First-principles data

MS-PBEl run on tetragonal In₃Ir₂Ag in P4/mmm, tetragonal, cell parameters taken from Cd₃Ir₂Ag finished: density of states within about 0.2 eV of the Fermi level = 0.534 states/eV per atom
r2SCAN+D3(BJ) run on monoclinic ordered Zr₀.₅Ti₀.₅Te₂ in P2/m, monoclinic finished: volume = 28.9 Å³ per atom
CAM-B3LYP run on trigonal ordered Hf₀.₈Ti₀.₂S₁.₂Se₀.₈ in P3m1, trigonal, +1% [11̄00] uniaxial strain, lateral dimensions fixed finished: calculated band gap = 3.45 eV
r²SCAN run on Fe5Ga in Cmmm, -1.6% biaxial strain in the (001) plane finished: volume = 12.0 Å³ per atom
GW (G0W0@r2SCAN) run on tetragonal NaMgBN₂ in I4̄m2, tetragonal finished: calculated band gap = 3.91 eV
r²SCAN run on ZnHfN2 in P3m1 finished: energy of formation = -1.17 eV per atom
r²SCAN run on orthorhombic TaNbPt₃ in Cmcm, orthorhombic finished: volume = 16.0 Å³ per atom
HSE06 run on Ba3InO in Pm-3m, +3% biaxial strain in the (001) plane finished: density of states within about 0.2 eV of the Fermi level = 0.783 states/eV per atom
PBEsol run on MoNbO4 in P-421m finished: shear modulus (Hill average) = 113.4 GPa, Young's modulus (Hill average) = 297.7 GPa, elastic constant C11 = 373.6 GPa, elastic constant C12 = 276.9 GPa, elastic constant C13 = 176.4 GPa, elastic constant C33 = 390.7 GPa
r²SCAN run on rhombohedral manganese metasilicate in R3̄, rhombohedral finished: density = 4.606 g/cm³, mean distance to the nearest neighbour = 1.830 Å, lattice constant a = 4.777 Å, lattice constant c = 14.34 Å, mean distance from the Si site to its 6 nearest neighbours = 1.795 Å [expt.: MnSiO3 (rhodonite, triclinic, P-1): density 3.72 g/cm³]
PBEsol run on AgInAt4 in I-4 (remark: without LO-TO splitting) finished: top optical phonon = 151 cm⁻¹
HSE06 run on monoclinic Na₄IrO₄ in C2/m, monoclinic finished: largest spin moment on one atom = 1.437 μB
r²SCAN run on tetragonal lanthanum tantalate in I4₁/amd, tetragonal finished: highest zone-centre vibration of the computed cell = 900.9 cm⁻¹
r²SCAN run on trigonal CdHg₂Zn₃Se₆ in P3m1, trigonal finished: lowest optical phonon at the zone centre (negative if imaginary) = 15.69 cm⁻¹
PBEsol run on orthorhombic Fr₂NaTl₃Cl₆ in Amm2, orthorhombic finished: mean electron mass = 0.52 electron masses
HSE06 run on cubic Mn₂CoSn in F4̄3m, cubic finished: calculated band gap = 0.00 eV